According to r2SCAN with half a core hole, an O atom (neighbours Zn at 1.83 Å (which has 3 O), Ga at 1.88 Å (4 O), In at 2.08 Å (4 O); 3.21 Å from the defect) at an O vacancy (charge +2; the missing O was bonded to 2 In and 1 Zn; nearest metals Zn at 2.4 Å, Zn at 2.8 Å, In at 2.9 Å, Ga at 3.9 Å and Zn at 4.0 Å) in amorphous InGaZnO4 with a low mass density of 4.75 g cm⁻³ (1 eV broadening, energies calibrated against the measured ZnO peak) (remark: not checked against measurements; a learned potential made the glass; includes a lasting rearrangement of the glass) has a peak cross-section of the O K-edge absorption (1st of 4 peaks) of 0.78 Mb, a peak cross-section of the O K-edge absorption (2nd of 4 peaks) of 1.05 Mb, a peak cross-section of the O K-edge absorption (3rd of 4 peaks) of 0.62 Mb and a peak cross-section of the O K-edge absorption (4th of 4 peaks) of 0.54 Mb.